PBEsol predicts that the (110) surface of RuCuAl2 [Fm-3m] (6.3 Å film) has a density of states within about 0.2 eV of the Fermi level of 0.438 states/eV per atom.
TM gives the (0001) surface of Sc3Zr [P63/mmc] (10.1 Å film) (remark: doubtful: it includes the strain energy of another functional's geometry) a surface energy of 1.60 J/m².
PBEsol predicts that a neutral Te vacancy (site 2 of 2) in Y8GaSb3Te4 [R-3m] (32-atom cell, from the pure elements) has a formation energy of 3.86 eV.
optB88-vdW predicts that the (101) surface of WCo3Al2 [P4/mmm] (7.9 Å film) has a density of states within about 0.2 eV of the Fermi level of 0.815 states/eV per atom.
r2SCAN predicts that the (100) surface of Mg3Zn2 [Immm] (8.8 Å film) has a mean distance to the nearest neighbour of 2.677 Å, a distance between the film's outermost nuclei of 6.904 Å and a shortest distance between two atoms of 2.505 Å.
PBEsol predicts that substitutional potassium on the strontium site in Sr2TiRuO6 [Fm-3m] (site fraction 1/8) has a substitution energy of 2.88 eV.
r2SCAN predicts that the (100) surface of GdCu2Si2 [I4/mmm] (7.9 Å film) has a work function of 4.34 eV.
HSE06 gives Ta3W5 [Im-3m] a volume of 16.5 Å³ per atom.
r2SCAN gives substitutional germanium on the indium site (site 1 of 2) in CsInBr3 [R-3] (site fraction 1/6) (remark: doubtful: the moment doesn't fit the electron count, so bands are partly filled on this k-mesh) a net spin moment of the cell of 0.556 μB and a largest spin moment on one atom of 0.071 μB.
GAM predicts that substitutional copper on the palladium site (8-fold site) in BaPd5 [P6/mmm] (site fraction 1/30) (remark: doubtful: it includes the strain energy of another functional's geometry) has a substitution energy of 0.06 eV.
r2SCAN+SOC gives W substituting for Hf in HfNb4MoN6 [R3] (1 in 4) (remark: doubtful: it includes the strain energy of another functional's geometry) a substitution energy of 3.67 eV.
r2SCAN predicts that the (100) surface of CaAg3In [I4mm] (4.1 Å film) has a work function of 3.50 eV.
r2SCAN+D3(BJ) predicts that Sc8Se6Te5S [Pm] has an electron effective mass of 0.63 electron masses.
PBEsol gives Co7Pt6 [R-3m] a formation energy of -0.01 eV per atom.
PET-OMat-S (machine-learned potential) predicts that Hf4ZrC2N3 [I4mm] has an elastic constant C44 of 135.5 GPa, a Poisson's ratio (Hill average) of 0.224, a longitudinal speed of sound in a polycrystal of 6.093 km/s, a transverse speed of sound in a polycrystal of 3.634 km/s and an elastic Debye temperature of 521.1 K.
HSEsol gives Au2AgZn4(10-11) surface [R-3m] (film 7.4 angstroms in thickness) a density of states within about 0.2 eV of the Fermi level of 0.273 states/eV per atom.